{"compound": "Y6RuBr10", "space_group": "P-1", "method": "r2SCAN+rVV10", "effective mass of electrons [mₑ]": 9.10}
{"compound": "Na5AuSb2", "space_group": "R-3m", "method": "r2SCAN+rVV10", "effective mass of electrons [mₑ]": 0.50}
{"compound": "monoclinic Li4PbGeO6", "space_group": "C2", "method": "r²SCAN", "effective mass of electrons [mₑ]": 0.57}
{"compound": "monoclinic TlAuBr2Cl2", "space_group": "C2/c", "method": "r2SCAN+rVV10", "effective mass of electrons [mₑ]": 5.00}
{"compound": "LaTaPt2Sn2", "space_group": "Pmn21", "method": "r²SCAN", "effective mass of electrons [mₑ]": 0.79}
{"compound": "orthorhombic Ag2SiS3", "space_group": "Cmc21", "method": "r²SCAN", "effective mass of electrons [mₑ]": 0.26}
{"compound": "trigonal U(HPO3)2", "space_group": "P-3m1", "method": "r2SCAN+rVV10", "effective mass of electrons [mₑ]": 11.00}
{"compound": "orthorhombic CuCdPtO4", "space_group": "Imma", "method": "r²SCAN", "effective mass of electrons [mₑ]": 5.20}
{"compound": "orthorhombic CuZnF4", "space_group": "Cmmm", "method": "r²SCAN", "effective mass of electrons [mₑ]": 4.00}
{"compound": "MgCrP2O7", "space_group": "P-1", "method": "r2SCAN+U", "effective mass of electrons [mₑ]": 3.80}
{"compound": "BaCdP4O12", "space_group": "P21/c", "method": "r²SCAN", "effective mass of electrons [mₑ]": 0.57}
{"compound": "monoclinic ZrSe3", "space_group": "P21/m", "method": "r2SCAN+rVV10", "effective mass of electrons [mₑ]": 0.40}
{"compound": "monoclinic KSnBrF2", "space_group": "P21/m", "method": "r2SCAN+rVV10", "effective mass of electrons [mₑ]": 0.77}
{"compound": "rhombohedral Ra3Sc4O9", "space_group": "R-3m", "method": "r²SCAN", "effective mass of electrons [mₑ]": 0.80}
{"compound": "monoclinic KLiMgS2", "space_group": "C2/m", "method": "r²SCAN", "effective mass of electrons [mₑ]": 0.40}
{"compound": "monoclinic Cu2NiF9", "space_group": "C2", "method": "r2SCAN+U", "effective mass of electrons [mₑ]": 11.00}
{"compound": "orthorhombic BaSrCdAs2", "space_group": "Cmc21", "method": "r2SCAN+rVV10", "effective mass of electrons [mₑ]": 0.18}
{"compound": "triclinic C13H11Cl2NO2S", "space_group": "P-1", "method": "r2SCAN+rVV10", "effective mass of electrons [mₑ]": 2.80}
{"compound": "triclinic K4BeO3", "space_group": "P-1", "method": "r²SCAN", "effective mass of electrons [mₑ]": 0.54}
{"compound": "monoclinic LiCa2SiN3", "space_group": "P21/c", "method": "r²SCAN", "effective mass of electrons [mₑ]": 1.90}
{"compound": "monoclinic Cs2MgPu2Se6", "space_group": "C2/m", "method": "r2SCAN+rVV10", "effective mass of electrons [mₑ]": 14.00}
{"compound": "monoclinic TlInP2S7", "space_group": "C2", "method": "r2SCAN+rVV10", "effective mass of electrons [mₑ]": 1.20}
{"compound": "orthorhombic SrEr2Se4", "space_group": "Pnma", "method": "r2SCAN+rVV10", "effective mass of electrons [mₑ]": 0.47}
{"compound": "orthorhombic YGaTe3", "space_group": "Ama2", "method": "r2SCAN+rVV10", "effective mass of electrons [mₑ]": 0.30}
{"compound": "NiCrO4", "space_group": "Cmcm", "method": "r2SCAN+U", "effective mass of electrons [mₑ]": 3.20}
{"compound": "trigonal GaSiAsSe", "space_group": "P3m1", "method": "r2SCAN+rVV10", "effective mass of electrons [mₑ]": 0.39}
{"compound": "orthorhombic Cu2GeTeSe2", "space_group": "Imm2", "method": "HSE06+SOC", "effective mass of electrons [mₑ]": 0.27}
{"compound": "monoclinic KLu5Se8", "space_group": "C2/m", "method": "r2SCAN+rVV10", "effective mass of electrons [mₑ]": 0.49}
{"compound": "hexagonal K3Ta3O6(BO3)2", "space_group": "P-62m", "method": "r²SCAN", "effective mass of electrons [mₑ]": 0.63}
{"compound": "Re2SCl12", "space_group": "P21/m", "method": "r2SCAN+rVV10", "effective mass of electrons [mₑ]": 24.00}
{"compound": "hexagonal CrP3O9", "space_group": "P-6c2", "method": "r2SCAN+U", "effective mass of electrons [mₑ]": 31.00}
{"compound": "tetragonal Cs2AgHgF6", "space_group": "I4/mmm", "method": "r²SCAN", "effective mass of electrons [mₑ]": 3.80}